DFT results

- Pd1 Ti4 Zn1 in No. 123: r²SCAN+rVV10 volumetric mass density 6.35 g/cm³, ΔE vs. competing phases -5 meV/atom, atomisation energy per atom 4.62 eV atom⁻¹, DOS at EF 0.70 per eV per atom
- Ga2 Zr1 in No. 194: r²SCAN volumetric mass density 7.51 g/cm³, ΔE vs. competing phases 85 meV/atom, atomisation energy per atom 4.35 eV atom⁻¹, DOS at EF 0.21 per eV per atom
- Hf2 O6 Ti1 in No. 12: r²SCAN volumetric mass density 7.04 g/cm³, ΔE vs. competing phases 40 meV/atom, atomisation energy per atom 7.43 eV atom⁻¹
- In1 Rb7 Te4 in No. 166: r²SCAN+rVV10 volumetric mass density 3.46 g/cm³, ΔE vs. competing phases 70 meV/atom, atomisation energy per atom 2.57 eV atom⁻¹
- As1 Ba6 Mo5 O24 in No. 2: r²SCAN volumetric mass density 4.88 g/cm³, ΔE vs. competing phases 36 meV/atom, atomisation energy per atom 5.71 eV atom⁻¹
- Ni1 Zn2 in No. 147: r²SCAN volumetric mass density 8.53 g/cm³, ΔE vs. competing phases 70 meV/atom, atomisation energy per atom 2.68 eV atom⁻¹, DOS at EF 0.35 per eV per atom
- Hf2 N3 Y2 in No. 12: r²SCAN volumetric mass density 9.03 g/cm³, ΔE vs. competing phases 45 meV/atom, atomisation energy per atom 6.72 eV atom⁻¹, DOS at EF 0.29 per eV per atom
- Cs2 Hf1 I6 in No. 225: r²SCAN+rVV10 volumetric mass density 5.16 g/cm³, ΔE vs. competing phases -69 meV/atom, atomisation energy per atom 3.34 eV atom⁻¹
- TiIr in Cmmm: r²SCAN volumetric mass density 13.44 g/cm³, ΔE vs. competing phases -63 meV/atom, atomisation energy per atom 6.84 eV atom⁻¹, DOS at EF 0.64 per eV per atom
- HfMn26Co27 in Pm-3m: r²SCAN volumetric mass density 8.45 g/cm³, ΔE vs. competing phases 71 meV/atom, atomisation energy per atom 4.17 eV atom⁻¹, DOS at EF 0.76 per eV per atom
- Al4 Ca1 Co2 Y1 in No. 11: r²SCAN volumetric mass density 4.09 g/cm³, atomisation energy per atom 4.14 eV atom⁻¹, DOS at EF 0.679 per eV per atom
- Fe1 Ge3 K1 O8 in No. 2: r²SCAN+U volumetric mass density 3.51 g/cm³, ΔE vs. competing phases 41 meV/atom
- Ti2ReNi2Ga in P-3m1: r²SCAN volumetric mass density 9.69 g/cm³, ΔE vs. competing phases 19 meV/atom, atomisation energy per atom 5.35 eV atom⁻¹, DOS at EF 0.39 per eV per atom
- KHf2TiN4 in Pm: r²SCAN volumetric mass density 8.21 g/cm³, ΔE vs. competing phases 90 meV/atom, atomisation energy per atom 6.28 eV atom⁻¹, DOS at EF 0.20 per eV per atom
- Be3 N3 Y1 in No. 223: r²SCAN volumetric mass density 4.43 g/cm³, ΔE vs. competing phases 296 meV/atom, atomisation energy per atom 5.39 eV atom⁻¹
- Hf4ZrN4 in I4/m: r²SCAN volumetric mass density 12.24 g/cm³, ΔE vs. competing phases 46 meV/atom, atomisation energy per atom 7.31 eV atom⁻¹, DOS at EF 0.42 per eV per atom
- HgSe in P1: r²SCAN+rVV10 volumetric mass density 7.94 g/cm³, ΔE vs. competing phases 47 meV/atom, atomisation energy per atom 1.93 eV atom⁻¹; vs experiment: HgSe (F-43m): cohesive energy 344 kJ/mol (heats of formation); HgSe (sphalerite, F-43m): density 8.25 g/cm³
- Cs1 Hf2 N1 O3 in No. 44: r²SCAN volumetric mass density 8.14 g/cm³, atomisation energy per atom 6.66 eV atom⁻¹
- A15 Cr₃Si: GGA-PBEsol volumetric mass density 6.87 g/cm³, ΔE vs. competing phases -155 meV/atom, DOS at EF 0.65 per eV per atom; vs experiment: density 6430 kg/m³, or 6.43 g/cm³ (A15)
- Cu1 Hf3 S6 in No. 157: GGA-PBEsol volumetric mass density 6.66 g/cm³, ΔE vs. competing phases 27 meV/atom, DOS at EF 0.33 per eV per atom
- milotaite (PdSbSe): r²SCAN volumetric mass density 7.82 g/cm³, ΔE vs. competing phases -71 meV/atom, atomisation energy per atom 3.49 eV atom⁻¹, DOS at EF 0.42 per eV per atom; vs experiment: density 8.09 g/cm³ (milotaite, calculated from X-ray cell)
- austenitic Ni₂MnGa: r²SCAN volumetric mass density 8.37 g/cm³, ΔE vs. competing phases 12 meV/atom, atomisation energy per atom 4.21 eV atom⁻¹, DOS at EF 0.83 per eV per atom; vs experiment: density 8.14 g/cm³ (L2_1, powder, X-ray density from cell with a = 5.823 A, X-ray diffraction)
- CuSc2Ti6N7 in P4332: r²SCAN volumetric mass density 5.31 g/cm³, atomisation energy per atom 6.24 eV atom⁻¹, DOS at EF 0.158 per eV per atom
- Lu2SeS2 in R-3m: rev-vdW-DF2 volumetric mass density 6.59 g/cm³